crystal	space group	case	theory	remark	defect–defect interaction energy (negative if attractive) [eV]
Hf12As2S19Se3	R3, No. 146	intermediate defect pair	PBE	doubtful: it includes the strain energy of another functional's geometry	-0.225
Mg8O7N	Fmmm	close pair	MACE-MPA-0+D3(BJ) (machine-learned potential)	-	0.399
In5SiGa2Te2Se6	P3m1, No. 156	dopants on nearby sites	r²SCAN+D4	doubtful: it includes the strain energy of another functional's geometry	-0.637
Se8Cl	C2	far pair	PBE	doubtful	-0.751
Ta2Pt2S5ClSe2	P3m1, No. 156	two solute atoms far from each other	PBE+D3(BJ)	doubtful: the reference from which the result counts may be unsound	-1.062
AlPb5S2Se2Te2	Cm, No. 8	dopants on nearby sites	PBEsol	doubtful	0.043
In3Al5GaN9	P31m, No. 157	intermediate defect pair	PBE	-	0.009
Ru7Au	C2/c, No. 15	intermediate defect pair	GFN1-xTB (tight binding)	-	0.064
Ge11AsSi4	Cm, No. 8	intermediate defect pair	LDA	doubtful: it includes the strain energy of another functional's geometry	0.061
Mg6Zn6S5ClSe6	Cm, No. 8	dopants on nearby sites	PBEsol	doubtful: it includes the strain energy of another functional's geometry	0.033
Mg2Cd4Zn4TeS9	R3m, No. 160	two solute atoms far from each other	r²SCAN+SOC	doubtful: it includes the strain energy of another functional's geometry	-0.487
Ge15P	C2/m	far pair	PBEsol	doubtful	-0.010
In8O11N	P1, No. 1	two solute atoms far from each other	r²SCAN+rVV10	doubtful: it includes the strain energy of another functional's geometry	0.192
Nb2Sn2S5ClSe2	Cm, No. 8	dopants on nearby sites	PBE+D3(BJ)	doubtful	-0.246
ordered BSi6.5Sn7.5	P1, No. 1	two solute atoms far from each other	LAK	doubtful: it includes the strain energy of another functional's geometry	-0.048
Li5CuNb2S8	P1, No. 1	dopants on nearby sites	r²SCAN	-	0.008
Li7ZnSi4	Cm, No. 8	intermediate defect pair	PBEsol	doubtful	0.083
BC15	-	sheet, dopants on nearby sites	MACE-MPA-0 (machine-learned potential)	-	0.828
Tl6SeI5	P1, No. 1	intermediate defect pair	LDA	doubtful: it includes the strain energy of another functional's geometry	-0.475
Cd9TeSe8	Cm	close pair	PBE	-	0.004
Y7TiN8	Cm	far pair	optB88-vdW	doubtful: it includes the strain energy of another functional's geometry	-0.005
Sn2Re2AsS7	Cm, No. 8	two solute atoms far from each other	PET-OMat-S (machine-learned potential)	doubtful: it includes the strain energy of another functional's geometry	0.245
Ca8SCl15	Cm, No. 8	intermediate defect pair	PBE+D3(BJ)	doubtful: the cells may differ in a second way, such as a distortion that only some of them made, so their differences needn't come from the stated change	-3.417
Cs2Os4O11N	C2, No. 5	intermediate defect pair	PET-MAD-S 1.6 (machine-learned potential)	doubtful	-0.001
ordered GaSb0.125As0.875	P-4m2, No. 115	two solute atoms far from each other	GFN1-xTB (tight binding)	-	0.021
W4PS5Se2	P3m1	close pair	PBE+D3(BJ)	-	0.191
Sr8H8Br7Cl	C2/m, No. 12	intermediate defect pair	PBE	-	-0.005
Ga12SbTe8Se3	P3	far pair	r²SCAN+D4	doubtful: it includes the strain energy of another functional's geometry	0.023
Pd5AuAl9	P31m, No. 157	two solute atoms far from each other	EAM (force field)	-	-0.008
ZrSn3AsTe7	Cm	far pair	PET-OMat-S (machine-learned potential)	-	0.155
Sb2Se25	C2	far pair	PBE+D3(BJ)	doubtful: it includes the strain energy of another functional's geometry	-0.093
Al6InGeP6As2	P1	close pair	RPBE	doubtful: it includes the strain energy of another functional's geometry	-0.049